DFT results

compound  space group  theory  mean distance from Zr to its 2 nearest neighbours [Å]  mean distance from Hf to its 2 nearest neighbours [Å]
ordered Hf₂.₅Zr₀.₅O  C2  r2SCAN meta-GGA  2.276  2.234